Computed values

crystal & space group & case & theory & remark & result \\
\hline
polar orthorhombic (Pca21) ZrO2 with Ba on 3.12% of the cation sites and compensating vacancies on 1.56% of the O sites & - & (001) film at +2% biaxial strain, one quasi-random Zr31BaO63 cell, uniform polarization reversal with oxygen crossing the cation planes, through Pbcm & LDA & the same calculation in r2SCAN+rVV10 missed its lab check; real films switch at far lower fields & intrinsic coercive field from the path's steepest slope (forward) 14.2 MV/cm; intrinsic coercive field from the path's steepest slope (backward) 14.1 MV/cm \\
gaseous Nb(O)H2⁺ & - & triplet, rearranged, cation of: dihydridooxoniobium & B2GP-PLYP-D3(BJ)//ωB97X-D3(BJ) & a ground state's spin is unsure & electronic energy of the singlet relative to the triplet 0.14 eV \\
gaseous AgCl(CO) & - & name: carbonylchlorosilver & PBE0-D3(BJ)//ωB97X-D3(BJ) & not checked against measurements & vertical ionization energy 9.92 eV; adiabatic ionization energy 9.84 eV; vertical electron affinity 0.63 eV; adiabatic electron affinity 1.01 eV; anion vertical detachment energy 1.64 eV \\
amorphous oxide with a metal composition of In:Ga:Zn = 3:1:2 & - & O atom (neighbours Ga at 1.89 Å (which has 4 O), Zn at 2.06 Å (6 O), Ga at 2.12 Å (5 O), In at 2.14 Å (5 O)), pristine, quenched model 6 & LAK ΔSCF on r²SCAN geometries & not checked against measurements; a learned potential made the glass & core-level O 1s binding-energy shift (relative to its element's mean in the defect-free film) 0.03 eV \\
amorphous SiO2 with 4.1 OH per nm², carrying the product of Ru(chd)(CO)3 → Ru(chd)(CO)2* + CO & - & reaction Ru(chd)(CO)2* + H2 → Ru(chd)(CO)(H2)* + CO (with the co-reactant's H-H bond parted), 1.45 nm² cell, gas at 10 Pa & transition-state theory on HSE06-D3(BJ)//r²SCAN+rVV10 & not checked against measurements; a higher saddle may lie on the way; one patch of a glass that a learned potential made; the precursor's own reaction is doubtful; the slab has a lower form & log10 of the net rate per site in s⁻¹, ignoring competing reactions (150 °C) -13.2; log10 of the net rate per site in s⁻¹, ignoring competing reactions (250 °C) -10.1; log10 of the net rate per site in s⁻¹, ignoring competing reactions (350 °C) -7.9; log10 of the net rate per site in s⁻¹, ignoring competing reactions (450 °C) -6.4 \\
Ta at the coincidence interface of Ru(0001) with O-terminated α-quartz SiO2(0001) & - & most stable site, one solute atom per 0.82 nm², matched at 13:4 surface cells, rotated by 13.9°, SiO2 strained by -0.9% and -0.9% & r²SCAN & an idealized interface, with no sites tried inside the SiO2; a lower, rearranged form isn't counted & shortest Ta-O distance from the solute 2.03 Å; shortest Ta-Ru distance from the solute 2.61 Å; Bader charge of the Ta solute 1.80 e; Voronoi volume of the Ta solute 14.0 Å³ \\
amorphous Si3N4 with 4.3 NH2 and 4.3 NH per nm² & - & reaction [C2H3O2]* + Mo(cht)(CO)3 → [C2H3O2]Mo(cht)(CO)2* + CO (Mo(cht)(CO)3 = tricarbonyl(cycloheptatriene)molybdenum) at a full inhibitor layer of acetic acid (bound by AcOH + NH2* → C2H3O2* + NH3; 4.3 per nm²), 1.16 nm² cell & HSE06-D3(BJ)//r²SCAN+rVV10 & not checked against measurements; an unconfirmed saddle; its edge-sharing tetrahedra may be unusually reactive; one patch of a glass that a learned potential made; the slab has a lower form & transition-state energy (relative to the separated reactants) 1.01 eV; activation barrier (from the adsorbed state) 1.89 eV \\
cyclo[CCCH2CCCHCHCH] adsorbed on Al/Ir-terminated IrAl(110) & - & - & rev-vdW-DF2 & - & net Bader charge on the adsorbate -1.91 e; work function change on adsorption (one adsorbate per 1.02 nm²) -0.85 eV; highest harmonic wavenumber of the adsorbate 3068 cm-1 \\
low-density a-InGaZnO4 (ρ = 5.24 g/cm³) & - & 10 O atoms (those within 4 Å of the defect) at an O vacancy holding one H (charge +1; as H on metal; the missing O was bonded to 1 In, 1 Ga and 1 Zn; nearest metals Ga at 1.6 Å, Zn at 2.1 Å, In at 2.5 Å, Zn at 3.0 Å and In at 3.6 Å) & r²SCAN & not checked against measurements; a learned potential made the glass; without the cell's charged background, about 0.2 eV higher per unit of positive charge & mean initial-state O 1s binding-energy shift (relative to the same atoms without the defect) 0.16 eV \\
gaseous NiBr(NH2) & - & name: amidobromonickel & binary-encounter-Bethe (BEB) theory on Hartree-Fock orbitals with an ωB97M-V threshold & not checked against measurements; its ionization threshold is unsure; Hartree-Fock's electronic state may differ from DFT's & total electron-impact ionization cross section at 70 eV 9.30 Å²; total electron-impact ionization cross section at 100 eV 9.05 Å²; total electron-impact ionization cross section at 200 eV 7.37 Å²; total electron-impact ionization cross section at 500 eV 4.55 Å²; total electron-impact ionization cross section at 1000 eV 2.84 Å² \\
first transition state in the aqueous cleavage of the Si-Si bond of SiH2(SiH3)-SiH3 (a cluster model of silicon) by HO2⁻ (keeping its O-O bond) & - & 3 further explicit waters, etchant at 1 mol/L, associative path; at this point: Si-O forms & ωB97M-V/SMD//B3LYP-D4 & - & Si-Si Wiberg bond order (bond to the leaving group) 1; intrinsic atomic orbital charge on the central Si 0.27 e; intrinsic atomic orbital charge on the leaving Si 0.39 e; Si-O Wiberg bond order (forming bond) 0.15 \\
dititanium nitride & #136 & Cu diffusing by the vacancy mechanism, Ti sublattice, paired with V_Ti, rich limits at the elemental references or the onset of spontaneous vacancy formation, other compounds not considered & optB86b-vdW on r²SCAN geometries & the same calculation in r2SCAN missed its lab check; diffusion in real samples may be far faster & activation energy of diffusion with equilibrium vacancies (Ti-rich) 5.75 eV; activation energy of diffusion with equilibrium vacancies (N-rich) 3.58 eV \\
solid Fe(C5Me5)2 & - & molecular crystal, space group Cmce, 2 formula units per primitive cell & rev-vdW-DF2 & this method missed its lab check on differences between like compounds; this functional's sublimation energies depend on the pseudopotentials & static sublimation energy (no vibrations) 114.9 kJ/mol; sublimation enthalpy at 298 K 110.9 kJ/mol; energy to separate the crystal into unrelaxed molecules 118.0 kJ/mol; energy change of a free molecule on relaxing from its shape in the crystal -3.1 kJ/mol \\
clean Si(111)-2×2 with adatoms & - & band of the antisymmetric B-H stretch of BH3 bonded to Si (2 modes per cell) at the reacting site after the step B2H6(g) → BH3* + BH3(g) (at an adatom and the nearest rest atom (bare Si and bare Si)), 1.5 nm² cell & rev-vdW-DF2 & the product may have lower forms & harmonic wavenumber (intensity-weighted mean) 2384 cm-1 \\
amorphous In-Zn oxide (In:Zn = 5:1) & - & O atom (bonded to 3 In and 1 Zn; 2.86 Å from the defect) at interstitial H (charge -1; as a hydroxyl; nearest metals In at 2.6 Å, In at 2.7 Å, In at 2.8 Å, In at 2.9 Å and In at 2.9 Å) & r²SCAN & not checked against measurements; a learned potential made the glass; it may ionize in a larger cell; metals trap two of the electrons, and in HSE06 such forms are almost never as stable as charge +1; includes a lasting rearrangement of the glass; without the cell's charged background, about 0.2 eV higher per unit of positive charge; with the core hole its sign may differ & initial-state O 1s binding-energy shift (relative to its element's mean in the defect-free film) -0.32 eV; initial-state O 1s binding-energy shift (relative to the same atom without the defect) -0.69 eV \\
4H-silicon carbide & #186 & Au at an interstitial site, μ_tot(q = +1) = 0 μB, μ_tot(q = 0) = 1 μB, q = +1 in a metastable atomic configuration & r²SCAN & one charge is never the lowest (negative U); such values missed their lab check & relaxation energy (charge +1, from the geometry of charge 0) 0.61 eV; Huang Rhys factor (charge +1, from the geometry of charge 0) 26; effective phonon energy (charge +1, along the +1/0 configuration coordinate) 21 meV; relaxation energy (charge 0, from the geometry of charge +1) 0.70 eV; Huang Rhys factor (charge 0, from the geometry of charge +1) 27; effective phonon energy (charge 0, along the +1/0 configuration coordinate) 23 meV \\
reactant complex of the gas-phase reaction Si(CH3)3(NHSi(CH3)3) + Si(NH2)4 → Si(CH3)3(NH2) + Si(CH3)3(NHSi(NH2)3) & - & singlet; second reactant: a molecular model of an amino group; surface modeled: silicon nitride & ωB97X-D3(BJ) & - & entropy at 298 K and 1 bar relative to the separated reactants -170.0 J/(mol K); total Hirshfeld charge on the first reactant's atoms -0.02 e \\
germanium & - & complex formed by the vacancy and a substitutional N atom, spin magnetic moments of 1 and 0 μB in charge states 0 and -1, respectively & HSE06 & the spin is unsure; depends on the cell's size; such energies were too low in their lab check & vertical emission energy if radiative (electron capture at charge 0) 0.47 eV; vertical photoionization energy (electron release from charge -1) 0.74 eV; vertical emission energy if radiative (hole capture at charge -1) 0.06 eV; vertical photoionization energy (hole release from charge 0) 0.32 eV \\
unsupported (100) nanosheet comprising 6 cationic layers of antipolar Pbca-Hf0.5Zr0.5O2 & - & indices defined for lattice constants 10.0, 5.2, 5.1 Å, hafnium and zirconium occupying alternate planes, double-sided adsorption with 3 H2O per side in a 27 Å² cell & LDA on r²SCAN+rVV10 geometries & not checked against measurements & energy relative to the bulk monoclinic (P21/c) phase and free H2O at 0 K -253.8 meV per cation; energy of the crystal that it was cut from relative to the bulk monoclinic (P21/c) phase 26.8 meV per cation \\
the gas-phase dissociation MoCp(allyl)(CO)2 → Mo(allyl)(CO)2 + Cp & - & - & r²SCAN-D4//ωB97X-D3(BJ) & not checked against measurements; a ground state's spin is unsure & bond dissociation energy at 0 K 4.59 eV \\
dissociation of adsorbed SiI2(CH3)2 into adsorbed SiI(CH3)2 and I on Mo(110) & - & - & harmonic transition-state theory on r²SCAN+rVV10//rev-vdW-DF2 & the same calculation in rev-vdW-DF2 missed its lab check on barriers; it probably has a faster way to split; further bonds break past the saddle & log10 of the forward rate constant in s⁻¹ (200 °C) 12.2; log10 of the forward rate constant in s⁻¹ (300 °C) 12.2; log10 of the forward rate constant in s⁻¹ (400 °C) 12.3; log10 of the backward rate constant in s⁻¹ (300 °C, per site at unit coverages) 7.1; log10 of the reaction probability per collision from the gas (300 °C) 0.0 \\
bare monoclinic ZrO2(-111) & - & ligand transfer O* + NbCl5 → O-NbCl4* + Cl*, which hands Cl to a top Zr atom (originally bonded to 6 O), 1.33 nm² cell & r²SCAN+rVV10 & - & Bader charge of the reacting Zr atom at the transition state 2.65 e; Bader charge of the reacting O atom at the transition state -1.13 e; Bader charge of the reacting Nb atom at the transition state 2.53 e; Bader charge of the reacting Cl atom at the transition state -0.68 e \\
amorphous oxide with a metal composition of In:Ga:Zn = 2:1:2 & - & O atom (bonded to 3 In and 1 Ga; 3.07 Å from the defect) at interstitial H (charge -1; as a hydroxyl; nearest metals Zn at 2.5 Å, In at 2.6 Å, Ga at 2.6 Å, Zn at 2.6 Å and Zn at 2.7 Å) & LAK on r²SCAN geometries & such values missed their lab check; a learned potential made the glass; it may ionize in a larger cell; metals trap two of the electrons, and in HSE06 such forms are almost never as stable as charge +1 & quadrupole coupling C_Q of ¹⁷O -4.43 MHz \\
process e⁻ + Ir(CO)3(NO) → Ir(CO)3 + NO⁻ (dissociative attachment, gas phase) & - & - & r²SCAN-D4//ωB97X-D3(BJ) & not checked against measurements & thermochemical threshold energy at 0 K 2.08 eV \\